First-principles data

Compound	Space group	System	Functional	Remark	Isotropic ²⁷Al hyperfine coupling a [MHz]	Axial ²⁷Al hyperfine coupling b (A∥ = a + 2b) [MHz]
alpha-Al2O3	-	C substituting for Al next to Ga substituting for Al (C_Al–Ga_Al), charge +2, spin 1/2, about C1 symmetry, nucleus: Al with 5 O at 1.80 to 1.94 Å, 1.88 Å from the atom with the most spin	DD-PBE0 on HSE06 geometries	the isotropic part lacks core polarization	-19.9	1.09
wurtzite AlN	P63mc	C on N's site next to Si on Al's site, charge +1, spin 1/2, about Cs symmetry, nucleus: Al with 4 N at 1.88 to 1.93 Å, 4.81 Å from the atom with the most spin	DD-PBE0 on HSE06 geometries	the isotropic part lacks core polarization	3.49	1.56